Compound	Case	Method	Remark	Highest occupied level relative to that of the polar Pca2_1 phase, aligned at the anions [eV]	Conduction band edge relative to that of the polar Pca21 phase, with levels aligned at the anions [eV]
non-polar orthorhombic (Pbcn) HfO2 with N on 3.12% of the anion sites and H on 3.12% of the anion sites	stress-free, Hf32O60N2H2 cell	HSE06 on r2SCAN+rVV10 geometries	not checked against measurements	0.19	-0.03
antipolar Pbca ZrO2 co-doped with 3.12% Al on the cation sublattice and 1.56% H on the anion sublattice	zero pressure, one Zr31AlO63H SQS	HSE06 on r2SCAN+rVV10 geometries	not checked against measurements	-0.06	-0.05
monoclinic (P21/c) Hf0.5Zr0.5O2 with Ho on 6.25% of the cation sites and compensating vacancies on 1.56% of the O sites	stress-free, one quasi-random Hf15Zr15Ho2O63 cell	HSE06 on r2SCAN+rVV10 geometries	not checked against measurements; 4f levels left out	0.04	0.40
barium and tungsten co-doped o-HfO2 (Pbcn), dopant contents 6.25% Ba and 6.25% W of cation sites	zero pressure, one Hf28Ba2W2O64 SQS	HSE06 on r2SCAN+rVV10 geometries	not checked against measurements	-0.27	0.26